Within RPBE + transition-state theory with r2SCAN vibrations, atomic silicon adsorbed on the Si-terminated (101) surface of MoSi2 in the C11b structure (without reconstruction, thermodynamically most stable termination) (remark: the same calculation in r2SCAN missed its lab check on pure metals' adatoms; this ideal face wouldn't be stable in equilibrium) is found to have a log10 of the defect diffusion coefficient in cm²/s at 300 °C perpendicular to [010] of -6.5.